Computed values

DD-RSH-CAM predicts that Co at the B position in c-BAs (remark: this method missed its lab check) has a max. stable charge state q of 0.00 e and a minimum stable charge q_min of -1 e.
r²SCAN predicts that polar orthorhombic ZrO₂ (space group 29) with a cation-site Ti fraction of 6.25% ((001)-oriented film at -2% biaxial strain, single Zr₃₀Ti₂O₆₄ special quasirandom structure) (remark: not checked against measurements) has a unit-cell dimension a of 5.182 Å, a lattice constant b of 4.951 Å and a unit-cell edge c of 5.142 Å.
LAK on r2SCAN geometries gives an O atom (bonded to 1 In and 2 Ga; 3.17 Å from the defect) at an O vacancy (charge 0; the missing O was bonded to 1 In and 2 Ga; nearest metals Ga at 1.6 Å, Ga at 1.7 Å, In at 2.2 Å, In at 3.3 Å and Ga at 3.5 Å) in amorphous In-Ga oxide (In:Ga = 1:2) (remark: such values missed their lab check; a learned potential made the glass) a ¹⁷O C_Q of 5.51 MHz.
r2SCAN on HSE06 geometries predicts that a complex of C at the O position and an interstitial H atom in baddeleyite-type HfO₂ (charge 0, spin 1/2, on the O site with 3 Hf at a mean 2.08 Å, about C1 symmetry, nucleus: O with 4 Hf at 2.16 to 2.28 Å, 2.88 Å from the atom with the most spin) (remark: this charge is never the stable one; in a test radical the isotropic part was over 25% off the all-electron value) has a ¹⁷O A_iso of -12.0 MHz and a uniaxial hyperfine constant b of the oxygen-17 nucleus (A∥ = a + 2b) of -3.71 MHz.